A surface Ru atom (bonded to H, O and 9 Ru, and to Si of the adsorbate; 1.0 Å below the adsorbate-free surface's top heavy atom; one of 2 alike) beside reacted SiH4 (split into SiH2 (on Ru) and 2 × H (on Ru)) on O(2×2)/Ru(0001) surface with hcp-site O at 1/4 ML coverage (areal coverage of 0.99 per square nanometer) was studied in RPBE ΔSCF on r2SCAN+rVV10 geometries (remark: its lab check passed, but had no case like this; other products may be lower), where its core-level Ru 3d5/2 binding energy (from the Fermi level, calibrated to one measured line) equals 280.00 eV and its core-level Ru 3d5/2 binding-energy shift (relative to the substrate's own line) equals 0.00 eV.
A surface Ru atom (bonded to 6 Al and 4 Ru, and to O of the adsorbate; level with the adsorbate-free surface's top heavy atom; one of 4 alike) beside reacted O2 (split into 2 × O (on Al and Ru)) on bare RuAl(110) surface (areal coverage of 1.00 per square nanometer) was studied in PBEsol ΔSCF on r2SCAN+rVV10 geometries (remark: its lab check passed, but had no case like this; its calibration, in a metal, may not carry over; other products may be lower), where its core-level Ru 3d5/2 binding energy (from the Fermi level, calibrated to one measured line) equals 278.61 eV.